## Zr₂NiSiP [P6₃/mmc]
DFT-r2SCAN results
magnitude of the Ni quadrupole coupling constant: 7.98 MHz
max. NQR freq. (Ni): 3.99 MHz
electric field gradient V_zz at Si: 1.91 ×10²¹ V/m²
asymmetry parameter η of the Si EFG tensor: 0.00
electric field gradient V_zz at P: 1.84 ×10²¹ V/m²
asymmetry parameter η of the P EFG tensor: 0.00

## LiLa₂Rh₄P₃ [P4̄m2]
DFT-r2SCAN results
reflectivity at 450 nm: 45 %
reflectivity at 550 nm: 44 %
reflectivity at 633 nm: 45 %
reflectivity at 650 nm: 47 %

## DyMnB₄ [Pbam]
DFT-r2SCAN results
enthalpy of formation: -0.68 eV atom⁻¹

## CoIrZnGe [F-43m]
DFT-r2SCAN results
Co 3d PDOS per atom integrated over occupied states: 8.0
barycentre of the filled part of the Co 3d band referenced to the Fermi energy: -1.93 eV
Ir 5d PDOS per atom integrated over occupied states: 8.3
barycentre of the filled part of the Ir 5d band referenced to the Fermi energy: -3.30 eV
Zn 3d PDOS per atom integrated over occupied states: 10
barycentre of the filled part of the Zn 3d band referenced to the Fermi energy: -7.70 eV

## KCu₇S₄ [P1]
DFT-r2SCAN results
mean atomic volume: 16.3 Å^3/atom

## Na₂Ce₂USe₆ [C2/m]
r2SCAN+rVV10 results
electron band mass: 11.00 mₑ

## Li₂CuN [Pnma]
DFT-HSE06 results
calculated electronic band gap: 0.83 eV

## ZrPd2Pt5 [I4/mmm]
DFT-r2SCAN results
plasma frequency ω_p: 3.89 eV
v_F,rms: 2.85 ×10⁵ m/s
ρλ: 12.2 ×10⁻¹⁶ Ω m²
plasma frequency along the direction where it is lowest: 2.82 eV
max. plasma freq.: 4.33 eV
figure of merit ρλ along the optimal transport axis: 10.2 ×10⁻¹⁶ Ω m²

## Ba₂InO₃I [P4/nmm]
r2SCAN+rVV10 results
energy above hull (E_hull): 0.0 meV/atom
cohesive energy (E_coh): 4.88 eV atom⁻¹
density: 6.16 g/cm^3
SOC-corrected formation energy: -2.433 eV atom⁻¹

## wolframite-type iron(III) niobate
r2SCAN+U results
avg. Bader vol. (Fe): 7.6 Å³
avg. Bader vol. (Nb): 9.1 Å³
avg. Bader vol. (O): 12.2 Å³

## Ba2NiH6 [Cmce]
DFT-r2SCAN results
calculated electronic band gap: 1.30 eV

## CsAg₃S₂ [C2/m]
DFT-r2SCAN results
electric field gradient V_zz at Cs: -6.31 ×10²¹ V/m²
asymmetry parameter η of the Cs EFG tensor: 0.09
magnitude of the Cs quadrupole coupling constant: 0.523 MHz
max. NQR freq. (Cs): 0.112 MHz

## YInSnCl₆ [P312]
r2SCAN+rVV10 results
electric field gradient V_zz at Sn: 1.83 ×10²¹ V/m²
asymmetry parameter η of the Sn EFG tensor: 0.00
electric field gradient V_zz at Cl: -5.23 ×10²¹ V/m²
asymmetry parameter η of the Cl EFG tensor: 0.43
magnitude of the Cl quadrupole coupling constant: 10.3 MHz
max. NQR freq. (Cl): 5.32 MHz

## SnSe₂ (tin diselenide) [Fd3̄m]
DFT-HSE06 results
calculated direct band gap: 1.17 eV
calculated band gap including spin-orbit coupling: 0.92 eV
calculated E_g^dir (with SOC): 1.04 eV
experiment: SnSe2 (CdI2 type, P-3m1): smallest direct gap 1.62 eV (single crystal, 300 K, forbidden direct transitions, optical absorption edge), band gap 0.97 eV (single crystal, 300 K, indirect, forbidden transitions, optical absorption edge)

## Li3PaHf2Se6 [C2/m]
DFT-r2SCAN results
Pa 6d partial density of states at the Fermi level per eV per Pa atom: 0.36
Pa 5f partial density of states at the Fermi level per eV per Pa atom: 1.22
Hf 5d partial density of states at the Fermi level per eV per Hf atom: 0.70
Se 4p partial density of states at the Fermi level per eV per Se atom: 0.053

## La₂Fe₂Al [P4/mbm]
DFT-r2SCAN results
μ_0M_s: 0.42 T
spin polarization P at the Fermi energy: -3 %